BN: monolayer hexagonal BN with 2 B removed, structure 053772
functional: PBEsol
relative energy (starting structure = 0): 1.60 eV

SiO2: α-quartz with 1 N added and 2 O removed, in charge state +1, structure 42fda0
functional: PBEsol
relative energy (starting structure = 0): -0.26 eV

Si: the Si(001) surface with 2 C and 1 O added, structure 62cd98
functional: DFT (r2SCAN)
relative energy (starting structure = 0): -1.44 eV

GaN: the GaN(10−10) surface with 1 O and 3 H added, structure d10680
functional: PBEsol
relative energy (starting structure = 0): -0.75 eV

HfO2: polar orthorhombic HfO2 with 1 N, 1 Y and 1 H added, and 1 Hf and 1 O removed, in charge state −1, structure 26fbb9
functional: DFT (r2SCAN)
relative energy (starting structure = 0): -0.91 eV

AlN: AlN with 2 O added and 3 N removed, in charge state +2, structure f7d151
functional: PBEsol
relative energy (starting structure = 0): -0.43 eV

TiN: the TiN(001) surface with 1 Cl and 2 O added, and 1 N removed, structure d2a8b9
functional: PBEsol
relative energy (starting structure = 0): -6.16 eV

Al2O3: the α-Al2O3(0001) surface with 1 Cl, 1 F and 2 H added, and 1 O removed, structure befe4e
functional: PBEsol
relative energy (starting structure = 0): -0.90 eV

MgO: MgO with 1 C, 2 O, 1 Ti and 1 H added, and 1 Mg removed, in charge state +1, structure 5c9b77
functional: PBEsol
relative energy (starting structure = 0): -8.08 eV

ZrO2: monoclinic ZrO2 with 1 N, 1 Ti and 1 H added, and 1 Zr removed, in charge state −2, structure 2db0bf
functional: PBEsol
relative energy (starting structure = 0): -2.16 eV

MoS2: monolayer MoS2 with 3 Mo removed, structure 97f025
functional: PBEsol
relative energy (starting structure = 0): -0.39 eV

SiC: 4H-SiC with 2 C and 3 O added, in charge state −1, structure cd4cda
functional: PBEsol
relative energy (starting structure = 0): -4.22 eV

Ru(0001) slab with an additional 1 B and 2 C (model 958944)
functional: PBEsol
relative energy (starting structure = 0): -0.30 eV

Cu: the Cu(111) surface with 2 Cu and 1 Si added, structure 75486d
functional: DFT (r2SCAN)
relative energy (starting structure = 0): -0.15 eV

Ge: germanium with 2 C added and 3 Ge removed, structure e70e41
functional: PBEsol
relative energy (starting structure = 0): -0.27 eV